Q: What does LDA give for B4 Nb1 Zr1 [Pmmm, #47] (superlattice with a 1 + 1 repeat)?
A: The average DOS within approximately ±0.4 eV of the Fermi level is 0.246 states/eV per atom.

Q: What does r2SCAN give for Ta3 W5 [I-4m2, #119]?
A: The density ρ is 18.36 g cm⁻³, the mean NN distance is 2.765 Å, the unit cell dimension a is 4.536 Å, the c-axis lattice parameter is 12.85 Å and the average Ta-site bond length (8 nearest neighbors) is 2.783 Å.